Simulation summary

The band of the antisymmetric C-H stretch of CH2 bonded to C and Zn (one mode per cell) at the reacting site after the step O-SiMe3* + ZnEt2 → O-ZnEt* + SiMe3Et (earlier: SiMe3(NMe2) binds at O-H and loses NMe2 as HNMe2) on (101) surface of α-cristobalite SiO2 with 4.9 Q³ silanols/nm² (supercell cross-section 1.6 nm²) was studied in rev-vdW-DF2 (remark: the product may have lower forms), where its average length of the stretching bonds equals 1.105 Å.

Within rev-vdW-DF2, an ordered monolayer of the thiol C7H8S (R-SH → RS* + H*, R = benzyl, H* on a surface anion) on clean AlN(10-10) surface (1-molecule cell, 3.24 molecules/nm²) (remark: this kind of calculation missed its lab check) is found to have a d_SAM (top uncoated-surface atom to top adsorbate atom, excl. H) of 6.3 Å.

An O atom (bonded to 3 In and 1 Ga; 3.92 Å from the defect) at interstitial H (charge -1; as a hydroxyl; nearest metals Ga at 2.5 Å, In at 2.6 Å, In at 2.7 Å, Ga at 2.8 Å and In at 3.5 Å) in non-crystalline In-Ga oxide of metal composition In:Ga = 2:1 was studied in HSE06 on r2SCAN geometries (remark: such values missed their lab check; a learned potential made the glass; it may ionize in a larger cell; metals trap two of the electrons, and in HSE06 such forms are almost never as stable as charge +1), where its ¹⁷O quadrupolar coupling constant C_Q equals -2.42 MHz.

Vacancy-mediated Re diffusion in Ti3SiC2 (space group P6_3/mmc) (Si-site substitutional–vacancy pair, vacancy also on the Si site) was studied in r2SCAN (remark: this method missed its lab check; diffusion in real samples may be far faster), where its equilibrium-vacancy diffusion activation energy with μ_Si set to bulk Si equals 3.17 eV.

Within r2SCAN+rVV10, a short-circuited V(001)/PbZr0.5Ti0.5O3(001)/V(001) capacitor with a tetragonal P4mm film (17 cation planes thick, ending in (Zr,Ti)O2, ordered alloy, bcc V strained to fit the film, abrupt single-domain model, planes counted from the interface that the polarization points away from) (remark: not checked against measurements; the electrode is strained by up to 5.3%) is found to have a layer-averaged cation Bader charge (cation layer 13) of 2.45 e, a layer-averaged cation Bader charge (cation layer 14) of 1.40 e, a layer-averaged cation Bader charge (cation layer 15) of 2.44 e, a layer-averaged cation Bader charge (cation layer 16) of 1.39 e and a layer-averaged cation Bader charge (cation layer 17) of 1.85 e.

the second transition state in the aqueous cleavage of the Al-N bond of Al(NH2)2(NH3)-NHAl(NH2)2(NH3) (a cluster model of AlN) by HF2⁻ (3 further explicit waters, etchant at 1 mol/L, a path on which the metal first binds the new group; at this point: Al-N breaks) was studied in B3LYP-D4/C-PCM, where its Al-N bond distance (bond to the leaving group) equals 3.056 Å and its magnitude of the imaginary frequency ν‡ equals 109 1/cm.

Within ωB97M-V/C-PCM//B3LYP-D4, H3PO4-mediated Hf–O bond scission in the HfO2 model cluster Hf(OH)3-OHf(OH)3 in water (2 extra explicit H2O, [etchant] = 1 M, incoming ligand coordinates to the metal first) (remark: this method missed its lab check; includes the metal's uptake of water; the metal may hold too few waters; forms with a further bridge, which can be much lower, were left out) is found to have a free energy of the pre-reaction complex with respect to the isolated reactants at 25 °C of -88.2 kJ mol⁻¹, a free energy of the Hf–O bond-forming transition state TS1 relative to the isolated reactants at 25 °C of -78.5 kJ mol⁻¹, a G_rel of the 1st intermediate (intact bond, new metal-bound group other than H2O, T = 25 °C, referenced to separated reactants) of -88.8 kJ mol⁻¹, a relative Gibbs energy ΔG of INT2 (bond uncleaved, incoming non-water group bound to the metal, 25 °C, separated reactants as zero) of -157.7 kJ mol⁻¹, a G(TS3, H transfer) − G(isolated reactants) at 25 °C of -126.0 kJ mol⁻¹ and an IM3 free energy (ΔG) measured from the separate reactants at 25 °C with a new group other than water attached to the metal before bond cleavage of -146.3 kJ mol⁻¹.

Within r2SCAN+rVV10, a surface Cu atom (bonded to 9 Cu, and to Al of the adsorbate; 0.1 Å above the adsorbate-free surface's top heavy atom) beside the adsorbed product of the step AlMe2(OiPr) → AlMe(OiPr)* + Me* on bare Cu(111) (coverage 1.14 per nm²) (remark: the product may have lower forms) is found to have a shortest Cu-Cu bond distance of 2.48 Å, a longest Cu–Cu bond length of 2.56 Å and an interatomic distance of the Cu-Al bond (substrate to adsorbate) of 2.92 Å.

N_Si + H near the HfO2/Si(001) interface (1.8 Å below the upper HfO2/Si(001) interface (interface 1), in the Si) was studied in r2SCAN (remark: one site in one model; shallow levels aren't counted; includes a wider rearrangement of the stack; its depth differs with its charge), where its defect charge stable across the Si bandgap equals 0.00 e.

Within rev-vdW-DF2, the saddle-point configuration for an inward S hop at the Si-terminated NiSi2(111) surface (S coverage 2.0 atoms/nm², between the most stable subsurface sites at depths of up to 2.58 Å and 2.58–5.16 Å) (remark: a whole plane shifted sideways, so it may depend on the slab's size) is found to have a maximum host-atom displacement of 0.99 Å and a lattice distortion energy of the host of 3.95 eV.

Within PBEsol on HSE06 geometries, W on Hf's site next to Zr on Hf's site in monoclinic HfO2 (space group P21/c) (charge 0, spin 1, about C1 symmetry, nucleus: W with 7 O at 2.02 to 2.20 Å, part of the defect and with the most spin) (remark: transition-metal guests' couplings missed their lab check; the orbital term is left out, and may be large; the isotropic part lacks core polarization) is found to have a b(¹⁸³W) (hyperfine tensor with A∥ = a + 2b) of 9.78 MHz.

Within TASK on r2SCAN geometries, selenium-doped c-BN (F-43m) (Se on 6.25% of N sites, 5.3×10²¹ Se atoms per cm³) (periodically doped with neutral impurities, r2SCAN cell parameters from before doping, excluding SOC) (remark: not checked against measurements) is found to have a Fermi energy measured from the bottom of the conduction band for rigid filling of the undoped host bands with as many electrons of 1.193 eV and an electronic density of states at E_F from the undoped band structure, rigidly filled with the same number of conduction electrons of 7.5e+21 per eV per cm³.

Within HSE06 on r2SCAN+rVV10 geometries, a free-standing ZrO2 slab (parent phase: non-polar orthorhombic Pbcn, orientation: (010), cation layers: 6) (Miller indices referred to a 5.0 × 5.6 × 5.2 Å cell, 2 H2O adsorbed per 26 Å² surface cell on each side) (remark: not checked against measurements; the Pbcn crystal isn't quite a minimum; it may have no barrier to the lower form; sensitive to the arrangement of H; only metastable; the k-mesh can miss a band edge) is found to have a VBM depth below the mean vacuum level of the two faces of 7.07 eV, an electron affinity E_vac − E_C (avg. of both sides) of 1.02 eV and a calculated VBM–CBM gap (counting any surface states) of 6.05 eV.

Within PBE0-D3(BJ)/SMD//B3LYP-D4, the NH3-assisted Si-N hydrolysis step in aqueous etching of SiCN (modeled by the Si(CH3)3-NHSiH3 cluster) (3 added explicit waters, c(etchant) = 1 mol/L, along the associative path) (remark: this method missed its lab check; the change with temperature is unreliable; ωB97M-V's Si-N barriers are far below those from measured etch rates) is found to have a per-bond log10 TST rate (rate in s⁻¹) for 1 M etchant at T = 80 °C of -5.8.

Within r2SCAN with half a core hole, an O atom (of a hydroxyl; neighbours Ga at 2.03 Å (which has 4 O), Ga at 2.10 Å (5 O), Zn at 2.36 Å (5 O); H at 0.981 Å; 0.98 Å from the defect) at interstitial H (charge +1; as a hydroxyl; nearest metals Ga at 2.4 Å, Ga at 2.4 Å, Ga at 2.5 Å, Ga at 2.9 Å and Zn at 3.1 Å) in non-crystalline Ga-Zn oxide of metal composition Ga:Zn = 5:1 (remark: such values missed their lab check; a learned potential made the glass) is found to have a chemical shift of the O K absorption edge onset vs. the same atom with the defect absent of 1.67 eV and an O K-edge absorption centroid shift relative to the same atom without the defect of 1.06 eV.

Y migration by the vacancy mechanism in CoSi2 (space group Fm-3m) (on Co's site, paired with a vacancy of Co) was studied in PBEsol on r2SCAN geometries (remark: not checked against measurements; the host rearranges differently round the pair and the lone vacancy; in the lowest pair an atom of Si has filled the Co vacancy and left its own site empty), where its solute–vacancy binding energy (positive = attractive) equals 1.58 eV.

antimony-doped 2H-MoSe2 (P63/mmc) at a doping level of 6.7×10²⁰ atoms/cm³ (2.08% Se-site substitution) (bulk layered material, ordered neutral dopants, lattice constants fixed at pristine r2SCAN+rVV10 values, SOC neglected) was studied in HSE06 on r2SCAN+rVV10 geometries (remark: this method missed its lab check), where its plasma effective mass of holes (undoped host, rigid bands, same carrier density) equals 0.911 m0 and its unscreened plasma frequency ħω_p (rigid-band model of the undoped host, same hole density) equals 1.01 eV.

The complex formed by Mg incorporated on the Al sublattice and interstitial H in rhombohedral AlLaO3 (minimum-energy configuration at every charge state) was studied in HSE06 (remark: rough, as the host's stress is far from linear; not checked against measurements), where its minimum principal component of the elastic dipole tensor, charge state -2, Fermi level at the valence band maximum (positive for expansion) equals 6.1 eV, its middle principal elastic dipole moment at charge -2, Fermi level at VBM (sign convention: positive expands the crystal) equals 21.5 eV and its largest elastic dipole eigenvalue at charge -2, Fermi energy at the valence-band maximum (positive if the lattice expands) equals 30.2 eV.

grain-boundary diffusion of Nb along the Σ11 (113)[1-10] symmetric tilt boundary of fcc Rh was studied in RPBE (remark: the same calculation in r2SCAN missed its lab check), where its relative stability of substitutional Nb (energy above the lowest-energy Nb state there) equals 0.00 eV and its substitutional niobium–rhodium vacancy pair energy relative to the most stable niobium state there equals 1.30 eV.

Within LAK ΔSCF on r2SCAN geometries, the nearest metal to an H on metal at interstitial H (charge -1) in non-crystalline In-Zn oxide of metal composition In:Zn = 1:1 (remark: not checked against measurements; a learned potential made the glass; without the cell's charged background, about 0.2 eV higher per unit of positive charge; some sites aren't minima in HSE06; some sites include a lasting rearrangement of the glass; most sites probably have a lower form) is found to have a mean In 3d core-level binding-energy shift over 11 In sites (relative to the In mean in the defect-free film) of -0.16 eV, a lower end of the range of In 3d binding-energy shifts ΔE_b at 11 In sites (zero at the In mean of the film without defects) of -0.47 eV, an In 3d binding energy minus its mean over In atoms in the defect-free film, highest of 11 sites where the atom in question is In of 0.43 eV, an In 3d XPS binding energy shift from the indium average of the defect-free film, mean of the 5 sites coordinated to 4 O and 1 H of -0.19 eV and an In 3d XPS binding energy shift from the indium average of the defect-free film, mean of the 5 sites coordinated to 5 O and 1 H of -0.25 eV.

The band of the bend of OH bonded to Ga and In (mixed with the Si-O stretch of O bonded to Ga and Si; one mode per cell) at the reacting site after the step O-H* + O-SiH3* → (O)2SiH2* + H2 (earlier: SiH3(NiPr2) binds at O-H and loses NiPr2 as HNiPr2) on amorphous InGaZnO4 with 6.9 OH/nm² (supercell cross-section 1.2 nm²) was studied in PBEsol (remark: not checked against measurements; one small patch, and a learned potential made the glass; the product may have lower forms; rough, from few k-points), where its per-cell infrared absorption intensity summed over x and y in the surface plane equals 14 km/mol.

Ir(100) + 10.2 N/nm² (adsorbed on the bare surface) (1.18 nm^2 surface supercell) was studied in RPBE//r2SCAN+rVV10 (remark: a rebuilt layer, which a real surface needn't reach; r2SCAN+rVV10 missed its lab check on level shifts), where its work function Φ equals 5.46 eV and its modification-induced work function change, ΔΦ equals 0.06 eV.

Within r2SCAN molecular dynamics, one impact of a neutral 50 eV Ar atom on monolayer of MoS2 (incident at 75° from the normal, on a line that passes 1.74 Å from S at the top and 1.81 Å from S at the top, slab at 0 K, depths below the host's highest atom, negative above it) (remark: one trajectory, not a mean) is found to have a distance from the projectile to the nearest atom at 26 fs of 2.67 Å, a distance from the projectile to the nearest atom at 30.2 fs of 2.67 Å, a distance from the projectile to the nearest atom at 44.6 fs of 2.02 Å, a distance from the projectile to the nearest atom at 51.6 fs of 2.38 Å, a distance from the projectile to the nearest atom at 77.8 fs of 2.20 Å and a distance from the projectile to the nearest atom at 99.6 fs of 3.07 Å.

Within r2SCAN+rVV10//rev-vdW-DF2, dissociation of adsorbed Mo(CO)6 into adsorbed Mo(CO)5 and CO on the Si-terminated (112) surface of tetragonal MoSi2 carrying 4.8 H atoms per nm² (cell cross-section 1.65 nm^2) (remark: the same calculation in rev-vdW-DF2 missed its lab check on clean surfaces' barriers) is found to have an intrinsic activation energy of the surface step, from the adsorbed reactant of 0.75 eV.